- In4P3Sb (Cm): DFT-PBEsol mean In-site bond distance (CN = 4) 2.617 angstrom
- Cu2In2S3Se (C2): DFT-PBEsol mean In-site bond distance (CN = 4) 2.517 angstrom
- monoclinic In$_{3}$As$_{2}$Sb (#8): DFT-PBE mean In-site bond distance (CN = 4) 2.748 angstrom
- monoclinic Ga$_{5}$InP$_{4}$As$_{2}$ (#8): DFT-PBEsol mean In-site bond distance (CN = 4) 2.540 angstrom
- CdInS2Cl (P2/m): DFT-r2SCAN mean In-site bond distance (CN = 4) 2.535 angstrom
- monoclinic NaInI$_{2}$O$_{6}$ (#7): DFT-PBEsol (remark: doubtful: the cell's symmetry or starting geometry may have kept it from a lower structure) mean In-site bond distance (CN = 4) 2.078 angstrom
- InAl2BN4 (Pm): DFT-PBE mean In-site bond distance (CN = 4) 2.086 angstrom
- monoclinic In$_{2}$AsPO$_{8}$ (#5): DFT-PBE mean In-site bond distance (CN = 4) 2.139 angstrom